{"compound": "non-crystalline InGaZnO4", "system": "O atom (bonded to 1 In, 1 Ga and 2 Zn; to 1 Ga and 2 Zn without the defect; 3.81 Å from the defect) at interstitial H (charge -1; as a hydroxyl; nearest metals Zn at 2.2 Å, Ga at 2.4 Å, Ga at 2.6 Å, In at 2.7 Å and Ga at 3.1 Å)", "method": "r²SCAN", "remark": "not checked against measurements; a learned potential made the glass; the structure isn't a minimum in HSE06; metals trap two of the electrons, and in HSE06 such forms are almost never as stable as charge +1; includes a lasting rearrangement of the glass; without the cell's charged background, about 0.2 eV higher per unit of positive charge; with the core hole its sign may differ", "O 1s binding energy shift without final-state effects, relative to the O average in the defect-free film [eV]": 0.14, "initial-state ΔBE(O 1s) vs. the same atom without the defect [eV]": 0.72}